| Formula | Method | B/G | Longitudinal sound velocity [km/s] | Transverse sound velocity [km/s] | Average elastic wave velocity v_m [km/s] | Θ_D [K] | κ_ph,min [W/(m·K)] |
|---|---|---|---|---|---|---|---|
| weberite-type Na₂Te₂O₇ | DFT-r2SCAN | 1.39 | 6.63 | 4.02 | 4.44 | 571 | 1.5 |